First-principles data

Q: What does r2SCAN with spin–orbit coupling give for Rb2K5O2Br3 (I4/mmm)?
A: The hole-band spin splitting is 0.00 meV, the valence-band linear Rashba/Dresselhaus spin-splitting coefficient is 0.00 eV Å, the conduction band spin-splitting energy is 0.00 meV and the coefficient α of the linear-in-k spin splitting in the conduction band is 0.00 eV Å.